We ran GGA-PBEsol on ordered Hf0.5Ti0.5N (Pmmn, #59) and found that its unit-cell edge length a is 3.095 Å, its lattice parameter b is 4.375 Å, its cell length c is 6.163 Å, its ρ_calc is 10.12 g cm⁻³, its mean nearest-neighbour distance is 2.150 Å and its minimum interatomic distance is 2.116 Å.
We ran GGA-PBEsol on antimony at the bismuth position (Sb_Bi) in potassium hexafluorobismuthate (KBiF6) (P42/mcm, #132) (substitution level 1/4) and found that its unit-cell edge length a is 5.365 Å, its cell length c is 9.803 Å, its average distance from the dopant site to its 6 nearest neighbors is 1.909 Å and its atomic volume change ΔΩ/Ω_0 is -1.178 %.
We ran GGA-PBEsol on rock-salt erbium arsenide (remark: not the ground state) and found that its unit-cell edge length a is 5.718 Å, its ρ_calc is 8.603 g cm⁻³, its mean nearest-neighbour distance is 2.859 Å and its minimum interatomic distance is 2.859 Å. As measured, it has a = 5.732 Å.
When half-Heusler HfCoBi is calculated with r²SCAN, the unit-cell edge length a is 6.143 Å.
We ran GGA-PBEsol on nickel at the silver position (Ni_Ag) (site 2 of 3) in Ag3Cu3Sn2 (Pm, #6) (8.33% Ni doping) and found that its unit-cell edge length a is 4.890 Å, its lattice parameter b is 4.412 Å, its cell length c is 5.888 Å, its average distance from the dopant site to its 12 nearest neighbors is 2.818 Å and its atomic volume change ΔΩ/Ω_0 is -1.496 %.
When MoSeTe (P63mc) is calculated with rev-vdW-DF2, the unit-cell edge length a is 3.418 Å, the cell length c is 13.50 Å, the ρ_calc is 7.356 g cm⁻³, the mean nearest-neighbour distance is 2.610 Å and the average layer spacing d_avg is 6.748 Å.
When InAlGaN3 (Pmm2, #25) is calculated with GGA-PBE, the unit-cell edge length a is 3.279 Å, the lattice parameter b is 9.899 Å and the cell length c is 4.668 Å.
When an ultrathin sheet of BiSb3Te6 is calculated with GGA-PBEsol, the unit-cell edge length a is 4.260 Å, the lattice parameter b is 7.385 Å and the thickness t measured between outermost atomic centres is 7.414 Å.
When NbWSi4 (C2/m, #12) (biaxially strained by -3% in the (001) plane (tetragonal {101})) is calculated with GGA-PBEsol, the unit-cell edge length a is 8.355 Å, the lattice parameter b is 3.131 Å and the cell length c is 6.591 Å.
When ordered W0.5Mo0.5Te2 (P21/m, #11) is calculated with rVV10, the unit-cell edge length a is 6.389 Å, the lattice parameter b is 3.558 Å and the cell length c is 14.25 Å.
We ran GGA-PBEsol on zinc at the aluminum position (Zn_Al) (14-fold site) in IrCu2Al3 (C2/m, #12) (substitution level 1/12) and found that its unit-cell edge length a is 4.196 Å, its lattice parameter b is 12.57 Å, its cell length c is 2.968 Å, its average distance from the dopant site to its 14 nearest neighbors is 2.743 Å and its atomic volume change ΔΩ/Ω_0 is -0.182 %.
We ran GGA-PBEsol on a (100) film of TaGa3 (about 10 Å thick) and found that its unit-cell edge length a is 3.792 Å, its lattice parameter b is 8.658 Å, its mean nearest-neighbour distance is 2.678 Å and its thickness t measured between outermost atomic centres is 7.857 Å.
When Ag2CuSn (P21/m, #11) is calculated with r²SCAN, the unit-cell edge length a is 4.910 Å, the lattice parameter b is 4.565 Å, the cell length c is 6.185 Å, the ρ_calc is 9.535 g cm⁻³, the mean nearest-neighbour distance is 2.754 Å and the ∠(a, c) of the conventional cell is 90.03 deg.
When copper at the zinc position (Cu_Zn) in zinc tin nitride (ZnSnN2) (R3m, #160) (substitution level 1/7) is calculated with GGA-PBEsol, the unit-cell edge length a is 3.374 Å, the cell length c is 16.41 Å, the average distance from the dopant site to its 4 nearest neighbors is 2.030 Å and the atomic volume change ΔΩ/Ω_0 is -0.389 %.
When aluminum at the germanium position (Al_Ge) (next to 2 Si and 2 Sn) in ordered Sn0.5Ge0.3Si0.2 (Cm, #8) (11.1% Al doping) is calculated with GGA-PBE, the unit-cell edge length a is 14.43 Å, the lattice parameter b is 4.306 Å, the cell length c is 10.66 Å, the average distance from the dopant site to its 4 nearest neighbors is 2.602 Å and the atomic volume change ΔΩ/Ω_0 is 0.009 %.
We ran PBE+D3(BJ) on NbWS4 (P-6m2) and found that its unit-cell edge length a is 3.224 Å and its cell length c is 11.98 Å.